| compound | space group | method | formation enthalpy [eV per atom] |
|---|---|---|---|
| orthorhombic Ge1 Si3 Ti4 | Cmmm, #65 | vdW-DF3-opt1 | -0.54 |
| tetragonal Ir3 Mg1 Nb2 | P4/mmm, #123 | r2SCAN+rVV10 | -0.53 |